Computed values

| formula | symmetry | system | theory | remark | conduction-band effective mass [m₀] |
|---|---|---|---|---|---|
| tetradymite-type Bi2Se2Te | - | - | r2SCAN+rVV10 | - | 0.14 |
| TaNbV2O10 | Pm | - | PBEsol | - | 1.43 |
| Sc2AlInN4 | Cm | - | PBE | - | 0.53 |
| InGaSSe | R3m | 2D slab, layer number N = 1 | r2SCAN+D3(BJ) | - | 0.19 |
| PtPdSe2S2 | Pc | 2D slab, layer number N = 1 | LDA | doubtful | 0.96 |
| BiSeI | Pnma | - | PBEsol | - | 0.25 |
| SnSi3O8 | P2 | - | PBE+D3 | - | 0.36 |
| Ga5AlAs6 | C222 | - | PBE | - | 0.03 |
| GaS | P-6m2 | - | GLLB-SC | - | 0.55 |
| In4Se3S | Pmn21 | 2D slab, layer number N = 1 | RPBE+D3 | - | 0.21 |
| Al7InGa2P10 | Pm | - | PBE | doubtful | 0.35 |
| Zr3Si3N8 | Pm | - | LDA | doubtful | 1.07 |
| K4AgAuSb2 | C2/m | - | vdW-DF-C09 | - | 0.34 |
| InGaAl2O6 | Cm | - | PBEsol | - | 0.29 |
| Cs3SnPb2Br9 | P-3m1 | - | r2SCAN | - | 0.20 |
| MgHg2ZnTe4 | I-4 | - | LDA | - | 0.04 |
| Ga3Se2S | Cm | sheet, 2 layers | LDA | - | 0.15 |
| 3R-MoSe2 | - | 2D slab, 3 monolayers | rev-vdW-DF2 | - | 0.65 |
| In6AlGaP8 | P1 | - | PBE | - | 0.08 |
| Mg3ZnS3Se | Pmm2 | - | PBEsol | - | 0.22 |
| BN | P-6m2 | 2D slab, 2 monolayers | rev-vdW-DF2 | - | 0.95 |
| Bi2Sb2SeSTe4 | Cm | - | LAK | - | 0.15 |
| Cd2Zn8TeS5Se4 | Pm | - | PBE | - | 0.13 |
| orthorhombic GeS | Pnma | sheet, 1 layer | rev-vdW-DF2 | - | 0.88 |
| Li2AgNbS4 | P-42m | - | WC | - | 1.12 |
| ZrSn2S6 | C2/m | sheet, 2 layers | r2SCAN+D3(BJ) | - | 1.07 |
| AlInB10As12 | Cm | - | r2SCAN | - | 0.31 |
| InAl2AsSb2 | Cm | - | PBE+D4 | - | 0.06 |
| Li9BiSb2 | Immm | - | PBE | doubtful | 0.34 |
| TaVMoWO11 | R3m | - | r2SCAN+rVV10 | - | 0.87 |
| Hf4ZrSe10 | C2/m | 2D slab, 2 monolayers | r2SCAN+D3(BJ) | doubtful | 0.41 |
| Y3In2Ga3N8 | Cm | - | PBE | - | 0.16 |